Simulation summary

LiCaMg2 (space group P4/mmm), +2.4% (001) biaxial strain
functional: MACE-MPA-0 (machine-learned potential)
lowest Γ-point phonon frequency excluding acoustic modes (imaginary reported as negative): 134.4 cm-1

CoAg (space group P3m1), -0.5% (0001) biaxial strain
functional: EAM (force field)
mean atomic volume: 14.2 Å^3/atom

K3P (space group P63/mmc)
functional: PET-OMAD-S+D3(BJ) (machine-learned potential)
formation enthalpy: -0.29 eV atom⁻¹

InScO3 (space group R3c)
functional: DFT (PBE)
calculated minimum direct band gap: 2.935 eV

SnHf3O8 (space group P3m1), -3% (10-10) biaxial strain
functional: DFT (PBEsol)
average in-plane normal stress (+ tensile, − compressive): -1.959 GPa

TiVMoN3 (space group P3m1)
functional: DFT (PBE)
density of electronic states g(E) within roughly 0.2 eV on either side of the Fermi level: 0.535 states/eV per atom

TaPtS4, freestanding sheet
functional: PET-MAD-S 1.6 (machine-learned potential)
remark: without LO-TO splitting
top zone-centre optical mode: 334 cm-1

NiCu2Al (space group F-43m), at p = 3 GPa
functional: DFT (PBE)
calculated VBM–CBM gap: 0.00 eV

LiZnVS4 (space group I-4), at p = 0.5 GPa
functional: DFT (PBE)
shear modulus (VRH average): 11.56 GPa
isotropic Young's modulus in the Voigt–Reuss–Hill (VRH) scheme: 30.05 GPa
elastic stiffness c11: 35.03 GPa
elastic stiffness c12: 12.83 GPa
elastic stiffness c13: 22.64 GPa

Sc4N3F3 (space group C2), uniaxially strained by +1% along [100]
functional: DFT (PBE)
calculated minimum direct band gap: 2.087 eV

TlBr, freestanding sheet
functional: DFT (PBE)
length of lattice vector a: 4.743 Å
mean distance to the closest neighbouring atom: 3.140 Å
thickness d from the bottommost to the topmost atom: 3.328 Å
minimum first-shell coordination distance d_min of Br: 3.140 Å
maximum distance from Br to its first-shell neighbors: 3.359 Å

In5P3As2 (space group R3m)
functional: DFT (PBE)
mean atomic volume: 27.7 Å^3/atom